First-principles data

compound, space group, system, method, calculated E_g(surface) [eV]
monoclinic K₃Ta₂S₁₁ (100), "C2/c, No. 15", "top layer K, then S and S", r2SCAN+rVV10, 1.90